Compound, Symmetry, Functional, Remark, Result
Re6BC2, "P63/mmc, hexagonal", DFT (r2SCAN), -, formation energy from the elements -0.14 eV per atom
KTaMoO6, "R3, rhombohedral", DD-r2SCANH with spin-orbit coupling, -, calculated bandgap energy 6.04 eV
GeAs2Te4, "R-3m, rhombohedral", r2SCAN with spin-orbit coupling, -, "signed inversion gap at the r2SCAN level (positive if normal, negative if inverted) 0.23 eV"
Dy2O2IBr, "P4mm, tetragonal", rev-vdW-DF2, 4f moments left out, net magnetization 0.00 μ_B/atom
spinel ZnGa2O4, "Fd-3m, cubic", DFT-PBE, -, net magnetization 0.00 μ_B/atom
CdTe2, "Pa-3, cubic", DFT (r2SCAN), -, net magnetization 0.00 μ_B/atom
CsLi2Bi, "Pmmn, orthorhombic", HSEsol, -, "calculated smallest direct band-gap energy E_g,dir 0.90 eV; ρ 4.57 g/cc; ΔE vs. competing phases -19 meV atom⁻¹"
TiBe2H2, "P6/mmm, hexagonal", DFT-PBE, -, ρ 3.12 g/cc; ΔE vs. competing phases 169 meV atom⁻¹; E_coh 3.61 eV per atom; total DOS at the Fermi energy 0.16 per eV per atom
Li9Mn2N2Cl7, "Immm, orthorhombic", DFT (r2SCAN), -, cell volume per atom 15.6 Å³ per atom
cubic CsClO4, F-43m, an optimally tuned hybrid with spin-orbit coupling, -, calculated bandgap energy 10.34 eV
V3Tc2F15, P1, r2SCAN+U, -, net magnetization 0.10 μ_B/atom
Cs2SnAs2, "Ibam, orthorhombic", hybrid DFT (HSE06), -, formation energy from the elements -0.51 eV per atom